Simulation summary

ScRh3C (Pm-3m), cell and coordinates from the r²SCAN meta-GGA; PBEsol + Boltzmann transport with a constant relaxation time (remark: the same calculation in r2SCAN missed its lab check on Hall coefficients for a constant mean free path; its Fermi surface is small, so slight doping could change this greatly); ordinary Hall effect (OHE) coefficient at 295 K (weak field, negative for electrons): 150 ×10⁻¹⁰ m³/C
YAuSi (P63/mmc), cell and coordinates from the r²SCAN meta-GGA; PBEsol + Boltzmann transport with a constant mean free path (remark: the same calculation in r2SCAN missed its lab check; the mean Hall coefficient's sign depends on the scattering that is assumed); ordinary Hall effect (OHE) coefficient in a weak a-axis magnetic field at 295 K (negative for electrons): -4.58 ×10⁻¹⁰ m³/C; ordinary part of the weak-field Hall coefficient at 295 K for H//c (RH < 0 if electron-like): 4.70 ×10⁻¹⁰ m³/C; ordinary RH at 295 K (low-field limit, directional average, negative if electron-like): -1.49 ×10⁻¹⁰ m³/C
Zr2Ga3 (Fdd2), r2SCAN-optimized geometry with lattice parameters c < a < b; LAK + Boltzmann transport with a constant mean free path (remark: the same calculation in r2SCAN missed its lab check); ordinary Hall effect (OHE) coefficient in a weak a-axis magnetic field at 295 K (negative for electrons): 3.27 ×10⁻¹⁰ m³/C; weak-field ordinary Hall coefficient at 295 K with the magnetic field along the b axis: 1.29 ×10⁻¹⁰ m³/C; ordinary part of the weak-field Hall coefficient at 295 K for H//c (RH < 0 if electron-like): 9.06 ×10⁻¹⁰ m³/C; ordinary RH at 295 K (low-field limit, directional average, negative if electron-like): 4.54 ×10⁻¹⁰ m³/C
CrB-type VB (Cmcm), r2SCAN structure, axes c < a < b; r2SCAN + Boltzmann transport with a constant relaxation time (remark: this method missed its lab check on Hall coefficients for a constant mean free path); ordinary Hall effect (OHE) coefficient in a weak a-axis magnetic field at 295 K (negative for electrons): -6.57 ×10⁻¹⁰ m³/C; weak-field ordinary Hall coefficient at 295 K with the magnetic field along the b axis: -3.32 ×10⁻¹⁰ m³/C; ordinary part of the weak-field Hall coefficient at 295 K for H//c (RH < 0 if electron-like): -10.2 ×10⁻¹⁰ m³/C; ordinary RH at 295 K (low-field limit, directional average, negative if electron-like): -6.68 ×10⁻¹⁰ m³/C
C14 Laves phase Na2Ba (P63/mmc), r2SCAN structure; r2SCAN + Boltzmann transport with a constant mean free path (remark: this method missed its lab check; a lower, magnetic state may exist; the bands' parts of the mean Hall coefficient nearly cancel, so unequal scattering could change even its sign); ordinary Hall effect (OHE) coefficient in a weak a-axis magnetic field at 295 K (negative for electrons): -12.6 ×10⁻¹⁰ m³/C; ordinary part of the weak-field Hall coefficient at 295 K for H//c (RH < 0 if electron-like): -9.91 ×10⁻¹⁰ m³/C; ordinary RH at 295 K (low-field limit, directional average, negative if electron-like): -11.7 ×10⁻¹⁰ m³/C
YIrGe2 (Immm), r²SCAN geometry, a < b < c setting; r2SCAN + Boltzmann transport with a constant relaxation time (remark: this method missed its lab check on Hall coefficients for a constant mean free path; so anisotropic that a polycrystal's value can lie far from the mean); ordinary Hall effect (OHE) coefficient in a weak a-axis magnetic field at 295 K (negative for electrons): -20.0 ×10⁻¹⁰ m³/C; weak-field ordinary Hall coefficient at 295 K with the magnetic field along the b axis: 4.85 ×10⁻¹⁰ m³/C; ordinary part of the weak-field Hall coefficient at 295 K for H//c (RH < 0 if electron-like): 3.20 ×10⁻¹⁰ m³/C; ordinary RH at 295 K (low-field limit, directional average, negative if electron-like): -3.98 ×10⁻¹⁰ m³/C
beta-LuAlB4, r2SCAN-optimized geometry with lattice parameters c < a < b; r2SCAN with spin–orbit coupling + Boltzmann transport with a constant mean free path (remark: the same calculation in r2SCAN missed its lab check; so anisotropic that a polycrystal's value can lie far from the mean); ordinary Hall effect (OHE) coefficient in a weak a-axis magnetic field at 295 K (negative for electrons): -4.06 ×10⁻¹⁰ m³/C; weak-field ordinary Hall coefficient at 295 K with the magnetic field along the b axis: 3.92 ×10⁻¹⁰ m³/C; ordinary part of the weak-field Hall coefficient at 295 K for H//c (RH < 0 if electron-like): -3.06 ×10⁻¹⁰ m³/C; ordinary RH at 295 K (low-field limit, directional average, negative if electron-like): -1.06 ×10⁻¹⁰ m³/C
YNiSn (Pnma), r²SCAN geometry, b < a < c setting; LAK + Boltzmann transport with a constant relaxation time (remark: the same calculation in r2SCAN missed its lab check on Hall coefficients for a constant mean free path; so anisotropic that a polycrystal's value can lie far from the mean); ordinary Hall effect (OHE) coefficient in a weak a-axis magnetic field at 295 K (negative for electrons): 7.41 ×10⁻¹⁰ m³/C; weak-field ordinary Hall coefficient at 295 K with the magnetic field along the b axis: -0.422 ×10⁻¹⁰ m³/C; ordinary part of the weak-field Hall coefficient at 295 K for H//c (RH < 0 if electron-like): 3.89 ×10⁻¹⁰ m³/C; ordinary RH at 295 K (low-field limit, directional average, negative if electron-like): 3.62 ×10⁻¹⁰ m³/C
Y2Ni3Si5 (Ibam), r2SCAN structure, axes c < a < b; r2SCAN with spin–orbit coupling + Boltzmann transport with a constant mean free path (remark: the same calculation in r2SCAN missed its lab check); ordinary Hall effect (OHE) coefficient in a weak a-axis magnetic field at 295 K (negative for electrons): 5.91 ×10⁻¹⁰ m³/C; weak-field ordinary Hall coefficient at 295 K with the magnetic field along the b axis: 9.81 ×10⁻¹⁰ m³/C; ordinary part of the weak-field Hall coefficient at 295 K for H//c (RH < 0 if electron-like): 11.1 ×10⁻¹⁰ m³/C; ordinary RH at 295 K (low-field limit, directional average, negative if electron-like): 8.93 ×10⁻¹⁰ m³/C
SrAg5 (P6/mmm), cell and coordinates from the r²SCAN meta-GGA; r2SCAN + Boltzmann transport with a constant mean free path (remark: this method missed its lab check); ordinary Hall effect (OHE) coefficient in a weak a-axis magnetic field at 295 K (negative for electrons): -1.26 ×10⁻¹⁰ m³/C; ordinary part of the weak-field Hall coefficient at 295 K for H//c (RH < 0 if electron-like): -2.87 ×10⁻¹⁰ m³/C; ordinary RH at 295 K (low-field limit, directional average, negative if electron-like): -1.80 ×10⁻¹⁰ m³/C
LaIr2B2C (I4/mmm), cell and coordinates from the r²SCAN meta-GGA; LAK + Boltzmann transport with a constant mean free path (remark: the same calculation in r2SCAN missed its lab check); ordinary Hall effect (OHE) coefficient in a weak a-axis magnetic field at 295 K (negative for electrons): 3.50 ×10⁻¹⁰ m³/C; ordinary part of the weak-field Hall coefficient at 295 K for H//c (RH < 0 if electron-like): 2.24 ×10⁻¹⁰ m³/C; ordinary RH at 295 K (low-field limit, directional average, negative if electron-like): 3.08 ×10⁻¹⁰ m³/C
C14 Laves phase ScRe2, cell and coordinates from the r²SCAN meta-GGA; r2SCAN with spin–orbit coupling + Boltzmann transport with a constant mean free path (remark: the same calculation in r2SCAN missed its lab check; the mean Hall coefficient's sign depends on the scattering that is assumed); ordinary Hall effect (OHE) coefficient in a weak a-axis magnetic field at 295 K (negative for electrons): -0.087 ×10⁻¹⁰ m³/C; ordinary part of the weak-field Hall coefficient at 295 K for H//c (RH < 0 if electron-like): 2.10 ×10⁻¹⁰ m³/C; ordinary RH at 295 K (low-field limit, directional average, negative if electron-like): 0.642 ×10⁻¹⁰ m³/C
HfNiGa (P-62m), r2SCAN structure; HSE06 + Boltzmann transport with a constant relaxation time (remark: the same calculation in r2SCAN missed its lab check on Hall coefficients for a constant mean free path; may not be converged; so anisotropic that a polycrystal's value can lie far from the mean; numerically unsure, as it hardly conducts in one direction); ordinary Hall effect (OHE) coefficient in a weak a-axis magnetic field at 295 K (negative for electrons): 0.656 ×10⁻¹⁰ m³/C; ordinary part of the weak-field Hall coefficient at 295 K for H//c (RH < 0 if electron-like): 0.221 ×10⁻¹⁰ m³/C; ordinary RH at 295 K (low-field limit, directional average, negative if electron-like): 0.511 ×10⁻¹⁰ m³/C
A15 Mo3Ir, cell and coordinates from the r²SCAN meta-GGA; r2SCAN with spin–orbit coupling + Boltzmann transport with a constant mean free path (remark: the same calculation in r2SCAN missed its lab check; the lattice has imaginary phonons at 295 K in one or more functionals; the mean Hall coefficient's sign depends on the scattering that is assumed); ordinary Hall effect (OHE) coefficient at 295 K (weak field, negative for electrons): -0.165 ×10⁻¹⁰ m³/C
Hf2Ge (I4/mcm), cell and coordinates from the r²SCAN meta-GGA; PBEsol + Boltzmann transport with a constant mean free path (remark: the same calculation in r2SCAN missed its lab check; so anisotropic that a polycrystal's value can lie far from the mean); ordinary Hall effect (OHE) coefficient in a weak a-axis magnetic field at 295 K (negative for electrons): 3.40 ×10⁻¹⁰ m³/C; ordinary part of the weak-field Hall coefficient at 295 K for H//c (RH < 0 if electron-like): 10.6 ×10⁻¹⁰ m³/C; ordinary RH at 295 K (low-field limit, directional average, negative if electron-like): 5.80 ×10⁻¹⁰ m³/C
MgIr3Si7 (R-3c), cell and coordinates from the r²SCAN meta-GGA; PBEsol + Boltzmann transport with a constant relaxation time (remark: the same calculation in r2SCAN missed its lab check on Hall coefficients for a constant mean free path); ordinary Hall effect (OHE) coefficient in a weak a-axis magnetic field at 295 K (negative for electrons): 8.45 ×10⁻¹⁰ m³/C; ordinary part of the weak-field Hall coefficient at 295 K for H//c (RH < 0 if electron-like): 9.82 ×10⁻¹⁰ m³/C; ordinary RH at 295 K (low-field limit, directional average, negative if electron-like): 8.91 ×10⁻¹⁰ m³/C